r2SCAN meta-GGA run on Li3PaSe4 [P2/c] finished: atomic volume = 22.2 Å3/atom
r2SCAN+rVV10 run on potassium lithium hafnium chloride KLiHfCl₆ [#163] finished: atomic volume = 27.1 Å3/atom